Computed values

Pd3SbP (space group P21/c) was studied in r2SCAN meta-GGA, where its formation energy equals -0.40 eV per atom.

Ba2CdPaS5 (space group No. 36) was studied in r²SCAN+rVV10, where its formation energy equals -1.95 eV per atom.

Within r2SCAN meta-GGA, Na3GaS3 (space group No. 14) is found to have a formation energy of -1.23 eV per atom.

Within r2SCAN meta-GGA, TiPdCuAu (space group No. 119) is found to have a formation energy of -0.39 eV per atom.

PoAt2Br6 (space group No. 15) was studied in r²SCAN+rVV10, where its formation energy equals -0.30 eV per atom.

Nb8W (space group I4/mmm) was studied in r2SCAN meta-GGA, where its formation energy equals -0.01 eV per atom.

Gd3Pt5 (space group No. 189) was studied in r2SCAN meta-GGA, where its formation energy equals -1.21 eV per atom.

Pd4BiAs (space group C2/c) was studied in r2SCAN meta-GGA, where its formation energy equals -0.28 eV per atom.

Within r2SCAN meta-GGA, ZrTa2Ru3 (space group P4/mmm) is found to have a formation energy of -0.48 eV per atom.

Rb4FeTeCl12 (space group No. 123) was studied in r²SCAN+U+rVV10, where its formation energy equals -1.50 eV per atom.

Within r2SCAN meta-GGA, Zr3NbC2N2 (space group No. 166) is found to have a formation energy of -1.41 eV per atom.

Within r²SCAN+rVV10, Ba6Bi2ON (space group No. 225) is found to have a formation energy of -1.41 eV per atom.

LaCuSnS3 (space group No. 11) was studied in r2SCAN meta-GGA, where its formation energy equals -1.23 eV per atom.

Rb5Te2Br2 (space group No. 64) was studied in r²SCAN+rVV10, where its formation energy equals -1.47 eV per atom.

Mg2Pd4InSn (space group No. 166) was studied in r2SCAN meta-GGA, where its formation energy equals -0.69 eV per atom.

ScCu8Zn4 (space group No. 139) was studied in r2SCAN meta-GGA, where its formation energy equals -0.11 eV per atom.